the gas-phase reaction Te(OEt)2 → TeH(OEt) + MeCHO | CCSD(T)//PBE0-D3(BJ) (remark: not checked against measurements) | one-step activation enthalpy at 298 K: 187.4 kJ mol⁻¹
gas-phase reaction MoF6 + SiH4 → MoHF5 + SiH3F | PBE0-D3(BJ) (remark: not checked against measurements) | one-step activation enthalpy at 298 K relative to the separated reactants: 89.3 kJ mol⁻¹ | ΔS‡ (298 K, 1 bar), one step, relative to separated reactants: -134 J/(mol K)
gas-phase reaction SeH(NMe2) → Se + HNMe2 | CCSD(T)//PBE0-D3(BJ) (remark: not checked against measurements; the products need a change of spin) | one-step activation enthalpy at 298 K: 135.0 kJ mol⁻¹
bimolecular gas-phase exchange SiHCl$_{3}$ + SiH(CH$_{3}$)$_{3}$ → SiH$_{2}$Cl$_{2}$ + SiCl(CH$_{3}$)$_{3}$ | PBE0-D3(BJ)//ωB97X-D3(BJ) (remark: not checked against measurements) | enthalpy of the singlet transition state relative to the separated reactants at 298 K: 141.9 kJ mol⁻¹
formation of WO(NH$_{2}$NH)(OH)Cl$_{2}$ from WO$_{2}$Cl$_{2}$ and N$_{2}$H$_{4}$ via gas-phase addition | PW6B95-D3(BJ)//ωB97X-D3(BJ) (remark: not checked against measurements) | enthalpy of the singlet transition state relative to the separated reactants at 298 K: 35.0 kJ mol⁻¹
gas-phase reaction SiI3CH2CHCH2 → SiI2CHCHCH2 + HI | PBE0-D3(BJ) (remark: the same calculation in ωB97M-V missed its lab check on main-group barriers; the saddle lies below the separated products) | ΔH‡(298 K), single step: 275.2 kJ mol⁻¹ | ΔS‡ at 298 K and 1 bar for one step: 7 J/(mol K)
gas-phase reaction TaCl5 + SiH4 → TaHCl4 + SiH3Cl | ωB97M(2)//PBE0-D3(BJ) (remark: not checked against measurements) | one-step activation enthalpy at 298 K relative to the separated reactants: 73.9 kJ mol⁻¹
bimolecular gas-phase exchange WF$_{6}$ + Zn(C$_{2}$H$_{5}$)$_{2}$ → W(C$_{2}$H$_{5}$)F$_{5}$ + Zn(C$_{2}$H$_{5}$)F | ωB97M-V//ωB97X-D3(BJ) (remark: not checked against measurements) | enthalpy of the singlet transition state relative to the separated reactants at 298 K: 58.3 kJ mol⁻¹